Computed values

We ran Stillinger-Weber (force field) on ZnCdSSe (space group Pm) and found that its alloy formation enthalpy from the R3m parent compounds Zn₂SSe and Cd₂SSe is 16.29 meV atom⁻¹.